Calculated properties

HfMn3Ga8 [P3m1], at 6 GPa by BLYP → density of states within about 0.4 eV of the Fermi level 0.470 states/eV per atom, spin polarisation near the Fermi level -0.62 %, largest spin moment on one atom 3.377 μB